First-principles data

Formula	Symmetry	Case	measured	Functional	Remark	net spin moment [μB per atom]
L12 TiCo3	Pm-3m	+2.4% biaxial strain in the (110) plane, other dimensions held	-	r²SCAN	doubtful	0.71
tetragonal HfMn3P2	I4mm, No. 107	-	-	r²SCAN	-	1.30
monoclinic Ta2VMnCo2	C2/m, No. 12	-	-	PBEsol+SOC	-	0.23
trigonal TiVTaS6	P3m1, No. 156	-	-	rVV10+SOC	-	0.11
NiCoS2	P-4m2	-	-	HSE	-	0.25
cubic MnCoNiMg	F-43m, No. 216	-	-	HISS	-	1.63
AuNi3	Pm-3m	-	Ni0.75Au0.25 (alloy, Fm-3m): saturation moment per atom = 0.32 μB (quenched solid solution, from saturation magnetisation extrapolated to 0 K)	GGA-PBEsol	-	0.36
TiBiS2	P-6m2	+1.8% shear strain between [11-20] and [0001]	-	r²SCAN	-	0.23
tetragonal rutile VO2	-	-	-	vdW-DF-cx	-	0.32
AlB2-type CrB2	P6/mmm	+1.5% shear strain between [1-100] and [11-20]	-	HISS	-	0.79
tetragonal Ti3Co2Cu	P4/mmm, No. 123	-3% (001) biaxial strain	-	rMS-RPBEl	-	0.17
Ti3Mn2Fe	P4/mmm	-	-	LDA (VWN)	-	0.00
cubic MnAu2Ga	Fm-3m, No. 225	using the MnCu2Ga cell parameters	-	rSCAN	-	0.94
tetragonal MnAl2Te4	I-42m, No. 121	-	-	HSE	-	0.00
cubic MnNi7	Fm-3m, No. 225	-	-	r²SCAN+rVV10	-	1.05
cubic CoPd3	Pm-3m, No. 221	-	CoPd3 (phase not stated): saturation moment per atom = 0.85 μB (extrapolated to 0 K and infinite field, magnetic induction)	v2-sregTM	-	0.80